Computed values

| Compound | Symmetry | System | Method | net magnetization [μB/atom] |
|---|---|---|---|---|
| orthorhombic O4TaV | Cmmm | - | GGA-PBE | 0.33 |
| trigonal praseodymium(III) oxide | P-3m1 | uniaxially strained by +1% along [0001], zero transverse strain | GGA-PBEsol | 0.80 |